DFT results

With r²SCAN, we obtain for Fe1 Pt2 Zn1 (I4/mmm) a density of 15.05 g/cc, a signed distance to the hull of all other phases (positive above) of 0 meV atom⁻¹, an energy of cohesion of 4.86 eV/atom and a density of states at the Fermi level of 0.21 per eV per atom.

With r²SCAN, we obtain for Th2NS (R-3m) a density of 10.46 g/cc, a signed distance to the hull of all other phases (positive above) of 61 meV atom⁻¹, an energy of cohesion of 6.78 eV/atom and a density of states at the Fermi level of 0.54 per eV per atom.

With r²SCAN, we obtain for yttrium hafnate pyrochlore a density of 7.51 g/cc, a signed distance to the hull of all other phases (positive above) of 34 meV atom⁻¹ and an energy of cohesion of 7.55 eV/atom.

Calculations on V$_{2}$O$_{5}$·H$_{2}$O (P1) with r²SCAN+D4 yield a density of 3.16 g/cc and a signed distance to the hull of all other phases (positive above) of 61 meV atom⁻¹.

With r²SCAN, we obtain for Ag8 Au1 Bi7 Cl48 Cs16 (I4/mmm) a density of 4.22 g/cc, a signed distance to the hull of all other phases (positive above) of 9 meV atom⁻¹, an energy of cohesion of 2.99 eV/atom and a density of states at the Fermi level of 0.09 per eV per atom.

With r²SCAN, we obtain for Ruddlesden-Popper Ba2ZrO4 (I4/mmm) a density of 6.02 g/cc, a signed distance to the hull of all other phases (positive above) of -9 meV atom⁻¹ and an energy of cohesion of 6.38 eV/atom.

Calculations on Be2 Ca1 Mg1 Te4 (I-4) with r²SCAN+rVV10 yield a density of 4.24 g/cc, a signed distance to the hull of all other phases (positive above) of 160 meV atom⁻¹ and an energy of cohesion of 3.54 eV/atom.

With LAK, we obtain for Ge1 Si1 Sr4 (R-3m) a density of 3.31 g/cc and a signed distance to the hull of all other phases (positive above) of 0 meV atom⁻¹.

With r²SCAN, we obtain for SrY3Si4 (Pmmn) (no spin) a density of 4.20 g/cc, an energy of cohesion of 4.89 eV/atom and a density of states at the Fermi level of 0.45 per eV per atom.

Calculations on titanium monoarsenide (P6$_{3}$/mmc) with r²SCAN yield a density of 5.90 g/cc, a signed distance to the hull of all other phases (positive above) of -156 meV atom⁻¹, an energy of cohesion of 4.84 eV/atom and a density of states at the Fermi level of 0.47 per eV per atom.

With r²SCAN, we obtain for Au2 Cd4 Hg2 Pd3 (Cmmm) a density of 12.77 g/cc, an energy of cohesion of 2.49 eV/atom and a density of states at the Fermi level of 0.321 per eV per atom.

With r²SCAN, we obtain for Mn1 O6 Sr2 Ta1 (I4/m) a density of 6.75 g/cc, a signed distance to the hull of all other phases (positive above) of -22 meV atom⁻¹ and an energy of cohesion of 6.23 eV/atom.

Calculations on Cs1 S3 Se1 (C2) with r²SCAN+rVV10 yield a density of 3.16 g/cc, a signed distance to the hull of all other phases (positive above) of 36 meV atom⁻¹ and an energy of cohesion of 3.04 eV/atom.

With r²SCAN, we obtain for Ca4 O2 Pb1 Si1 Sr2 (I4/mmm) a density of 4.29 g/cc, a signed distance to the hull of all other phases (positive above) of 58 meV atom⁻¹, an energy of cohesion of 4.13 eV/atom and a density of states at the Fermi level of 0.01 per eV per atom.

Calculations on Al2 Pd2 Pt3 (Ibam) with r²SCAN yield a density of 13.55 g/cc, a signed distance to the hull of all other phases (positive above) of 32 meV atom⁻¹, an energy of cohesion of 5.39 eV/atom and a density of states at the Fermi level of 0.40 per eV per atom.

Calculations on Ca1 O6 Te1 Ti1 (P2$_{1}$/c) with r²SCAN yield a density of 4.74 g/cc, a signed distance to the hull of all other phases (positive above) of 44 meV atom⁻¹ and an energy of cohesion of 5.30 eV/atom.

With r²SCAN, we obtain for CoIrPd8 (Cmmm) a density of 12.60 g/cc, a signed distance to the hull of all other phases (positive above) of 49 meV atom⁻¹, an energy of cohesion of 4.43 eV/atom and a density of states at the Fermi level of 1.06 per eV per atom.

Calculations on Cu3 Mn1 S4 (P-43m) with r²SCAN yield a density of 3.94 g/cc, a signed distance to the hull of all other phases (positive above) of 40 meV atom⁻¹ and an energy of cohesion of 3.80 eV/atom.

Calculations on Cu1 Ni2 Ti1 (P6$_{3}$/mmc) with r²SCAN yield a density of 7.87 g/cc, a signed distance to the hull of all other phases (positive above) of 358 meV atom⁻¹, an energy of cohesion of 4.46 eV/atom and a density of states at the Fermi level of 0.77 per eV per atom.

With r²SCAN, we obtain for Sc2MgC (R-3m) a density of 2.67 g/cc, a signed distance to the hull of all other phases (positive above) of 102 meV atom⁻¹, an energy of cohesion of 4.69 eV/atom and a density of states at the Fermi level of 0.41 per eV per atom.

With r²SCAN+rVV10, we obtain for TlBO2 (Pnma) a density of 6.92 g/cc, a signed distance to the hull of all other phases (positive above) of 65 meV atom⁻¹ and an energy of cohesion of 5.51 eV/atom.

When BeAl2O4 (Pnma) is measured, the density is 3.72 g/cm³ (chrysoberyl, yellow gem). Calculations on chrysoberyl (beryllium aluminium oxide) with r²SCAN+U yield a density of 3.71 g/cc.

With r²SCAN, we obtain for FeAs3 (C2/c) a density of 6.57 g/cc, a signed distance to the hull of all other phases (positive above) of 47 meV atom⁻¹ and an energy of cohesion of 3.37 eV/atom.

Calculations on Mn5 Pt6 Sb5 (I-4) with r²SCAN yield a density of 11.06 g/cc, a signed distance to the hull of all other phases (positive above) of 110 meV atom⁻¹, an energy of cohesion of 4.46 eV/atom and a density of states at the Fermi level of 0.42 per eV per atom.

Calculations on radium telluride (P6$_{3}$/mmc) with r²SCAN+rVV10 yield a density of 6.22 g/cc, a signed distance to the hull of all other phases (positive above) of 77 meV atom⁻¹ and an energy of cohesion of 4.01 eV/atom.

Calculations on Cr23 O72 Ru1 (Pm) with r²SCAN+rVV10 yield a density of 3.08 g/cc, a signed distance to the hull of all other phases (positive above) of 56 meV atom⁻¹ and an energy of cohesion of 4.72 eV/atom.

Calculations on O1 Sc3 (P6$_{3}$/mcm) with r²SCAN yield a density of 3.42 g/cc, a signed distance to the hull of all other phases (positive above) of 32 meV atom⁻¹, an energy of cohesion of 5.31 eV/atom and a density of states at the Fermi level of 0.78 per eV per atom.

Calculations on Cu1 Mo2 O6 (P-1) with r²SCAN yield a density of 4.59 g/cc, a signed distance to the hull of all other phases (positive above) of 62 meV atom⁻¹, an energy of cohesion of 5.36 eV/atom and a density of states at the Fermi level of 0.17 per eV per atom.

With r²SCAN, we obtain for Au2 Co3 Ta4 (I4/mmm) a density of 15.41 g/cc, a signed distance to the hull of all other phases (positive above) of 33 meV atom⁻¹, an energy of cohesion of 6.01 eV/atom and a density of states at the Fermi level of 0.42 per eV per atom.

With r²SCAN, we obtain for Hg1 In1 Mg6 (P-6m2) a density of 4.47 g/cc, a signed distance to the hull of all other phases (positive above) of 11 meV atom⁻¹, an energy of cohesion of 1.77 eV/atom and a density of states at the Fermi level of 0.31 per eV per atom.

Calculations on C7 Si2 Zr8 (R-3m) with r²SCAN yield a density of 6.02 g/cc, an energy of cohesion of 7.20 eV/atom and a density of states at the Fermi level of 0.375 per eV per atom.

With r²SCAN, we obtain for Nb4 S4 V1 (C2/m) a density of 5.98 g/cc, a signed distance to the hull of all other phases (positive above) of 61 meV atom⁻¹, an energy of cohesion of 5.71 eV/atom and a density of states at the Fermi level of 0.48 per eV per atom.